DFT results

Crystal  Symmetry  Theory  Result
Ba$_2$PdPt$_4$Ga$_3$  #115  DFT-r2SCAN  mean Ba Bader volume 23.5 Å3; mean Pd Bader volume 19.4 Å3; mean Pt Bader volume 24.6 Å3; mean Ga Bader volume 14.7 Å3
RbTlRhF6  #149  DFT-r2SCAN  energy offset ΔE to the next same-spin valence band 0.00 eV
PtAl$_2$  #62  DFT-r2SCAN  ε$_2$^inter(0.5 eV) 66; ε$_2$^inter(0.75 eV) 35; ε$_2$^inter(1 eV) 20; ε$_2$^inter(1.25 eV) 17; ε$_2$^inter(1.5 eV) 14; ε$_2$^inter(2 eV) 14
Bi$_4$GeSe$_7$  #164  r²SCAN+rVV10  mean net atomic charge of Bi from Bader analysis 1.09 e; mean net atomic charge of Ge from Bader analysis 0.75 e; mean net atomic charge of Se from Bader analysis -0.73 e
CsKCaF$_4$  #107  DFT-r2SCAN  energy separation between the two highest valence bands 0.00 eV
RbKTcBr$_6$  #163  r²SCAN+rVV10  largest on-site spin moment (sphere-integrated) 2.20 μB
CaSc  #129  DFT-r2SCAN  partial DOS of Ca 3d states at E$_F$ per eV and Ca atom 0.50; partial DOS of Sc 3d states at E$_F$ per eV and Sc atom 0.82
La$_2$Pt$_8$Sb  #38  DFT-r2SCAN  shortest Pt–Sb bond length 2.45 Å; shortest Pt–Pt bond length 2.67 Å; shortest La–Pt bond length 3.02 Å
TlPdPaSe3  Cmcm  r²SCAN+rVV10  thallium electric field gradient (V$_{zz}$) -6.23 ×10²¹ V/m²; (V$_{xx}$ − V$_{yy}$)/V$_{zz}$ at the Tl site 0.37
Bi$_2$Ti$_3$(PO$_4$)$_6$  #146  DFT-r2SCAN  enthalpy of formation -2.5 eV/atom
YZn$_3$  #59  DFT-r2SCAN  C44 48.7 GPa; C55 56.3 GPa; C66 50.9 GPa
Ti$_5$Si$_2$As$_2$  #64  DFT-r2SCAN  mean Ti Bader volume 10.7 Å3; mean Si Bader volume 20.2 Å3; mean As Bader volume 23.8 Å3
MnSc2VO6  P1  r²SCAN+U  enthalpy of formation -3.1 eV/atom
Ti$_5$NbCo$_6$  #71  DFT-r2SCAN  partial DOS of Ti 3d states at E$_F$ per eV and Ti atom 0.82; partial DOS of Nb 4d states at E$_F$ per eV and Nb atom 1.34; partial DOS of Co 3d states at E$_F$ per eV and Co atom 0.26
LaCdAsO  #129  DFT-r2SCAN  mean net atomic charge of La from Bader analysis 2.03 e; mean net atomic charge of Cd from Bader analysis 0.42 e; mean net atomic charge of As from Bader analysis -1.10 e; mean net atomic charge of O from Bader analysis -1.36 e
BiRhO3  C2/m  r²SCAN shifted to the HSE06 gap  refractive index in the long-wavelength limit 2.79; high-frequency dielectric constant 7.78; index of refraction at 589 nm 3.23; long-wavelength birefringence 0.581; 589 nm birefringence 1.268; absorption threshold for vertical transitions at α = 1 μm⁻¹ 2.28 eV